DFT results

| crystal | case | functional | remark | result |
|---|---|---|---|---|
| tetragonal (P42/nmc) ZrO2 with Si on 12.5% of the cation sites, with the dopants filling adjacent cation planes in turn, normal to the polar phase's a axis | stress-free, Zr28Si4O64 cell | hybrid DFT (HSE06) | not checked against measurements; the tetragonal cell is distorted, and is tetragonal only on average | calculated VBM–CBM gap (counting any defect levels) 5.55 eV |
| O₂ molecule at an interstitial site in amorphous InGaZnO with an In:Ga:Zn ratio of 4:1:1 | averaged over void-adjacent sites | HISS | a learned potential made the glass; not checked against measurements, and a related check on crystals missed | effective correlation energy U 0.32 eV |
| gas-phase ion-pair formation e⁻ + SiCl3(OMe) → SiCl2(OMe)⁺ + Cl⁻ + e⁻ | - | CCSD(T)//ωB97X-D3(BJ) | not checked against measurements | thermochemical threshold at 0 K 8.53 eV |
| the gas-phase dissociative ionization e⁻ + AlH2(NEt2) → AlH(NEt2)⁺ + H + 2 e⁻ | - | ωB97M-V//ωB97X-D3(BJ) | not checked against measurements | thermochemical threshold at 0 K 9.64 eV |
| single Rh-for-Mo substitution 1.1 Å under the terminating Si plane of tetragonal MoSi₂(112) | - | BEEF-vdW on rescaled rev-vdW-DF2 geometries | the same calculation in rev-vdW-DF2 missed its lab check on pure metals | reaction energy ΔE for host + Rh(s) → Rh-substituted host + Mo(s) -0.23 eV; energy change on moving the impurity to this site from an equivalent site 5.0 Å below the surface -0.72 eV |
| c-silicon | substitutional S impurity paired with C in an interstitial position, charge +1, spin 1/2, about Cs symmetry, nucleus: Si with 4 Si at 2.35 Å, 5.43 Å from the atom with the most spin, mean of 2 alike | hybrid DFT (HSE06) | the isotropic part lacks core polarization | ²⁹Si isotropic hyperfine coupling constant -5.33 MHz; b(²⁹Si) (A∥ = a + 2b) -1.16 MHz |
| pre-fluorinated wurtzite ZnO(101̄0) (rearranged, F-bearing) that has lost 2.2 O/nm² and gained 2 F in place of each lost atom | in-plane supercell area: 1.34 nm2 | r2SCAN+rVV10 | a rebuilt layer, which a real surface needn't reach | ⟨Q_Bader⟩ for added F bound to 3 Zn, the highest of which is more than 0.6 Å above it -0.78 e; d_avg(F–Zn) for introduced F bound to 3 Zn (the highest of them more than 0.6 Å above that F) 2.086 Å |
| amorphous oxide of In and Ga in the atomic ratio 1:5 | In atom (neighbours O at 2.10, 2.14, 2.16, 2.16, 2.17 and 2.34 Å; nearest metal Ga at 2.95 Å; 4.62 Å from the defect) at an O vacancy (charge +1; the missing O was bonded to 3 Ga; nearest metals Ga at 1.5 Å, Ga at 2.4 Å, Ga at 2.7 Å, Ga at 2.8 Å and Ga at 3.1 Å) | DFT (r2SCAN) | a learned potential made the glass; it may ionize in a larger cell; this form is never the stable one in HSE06 | l = 0 component of the spin population in the atom's PAW augmentation sphere 0.011 electrons; l = 1 projected spin population in the atom's PAW augmentation sphere 0.004 electrons; d spin density integrated over the atom's PAW sphere 0.001 electrons |
| Ta(CH₃)₃Cl₂* + AlH₃* → Ta(CH₃)₃Cl* + AlH₃Cl* step on the (110) surface of Al₃Ta with Al termination | - | harmonic transition-state theory on RPBE//rev-vdW-DF2 | an adsorbed state has a lower form, perhaps behind a barrier; a lower path, on which other bonds change too, may exist | log10 of the forward rate constant in site⁻¹ s⁻¹ at 200 °C and unit coverages -3.3; log10 of the forward rate constant in site⁻¹ s⁻¹ at 300 °C and unit coverages -0.7; log10 of the forward rate constant in site⁻¹ s⁻¹ at 400 °C and unit coverages 1.2 |
| wurtzite AlN with Dy on 8.33% of the cation sites | stress-free, one quasi-random Al44Dy4N48 cell | hybrid DFT (HSE06) | - | c-axis longitudinal speed of sound under open-circuit conditions 9.51 km/s |
| wurtzite Al₀.₆₇Sc₀.₃₃N co-doped with Mg (2.08% of cation sites) and Hf (2.08% of cation sites) | cell relaxed to zero stress, single Al₃₀Sc₁₆HfMgN₄₈ SQS, all units switched together via the layered hexagonal phase | HSE06 on r2SCAN+rVV10 geometries | - | calculated VBM–CBM gap (at the transition state) 2.91 eV |
| Y(MeCp)3 adsorbed on α-cristobalite SiO2(101) with 4.9 single silanols per nm² | adsorbed as the whole molecule, 0.61 per square nanometre | r2SCAN+rVV10 | this method missed its lab check | adsorption energy, negative when adsorption is favourable -1.50 eV |